{"formula": "monoclinic Ge2H2Cl4", "sg": "No. 14", "xc": "r2SCAN+D3(BJ)", "remark": "doubtful", "mean electron mass [m_e]": 2.15}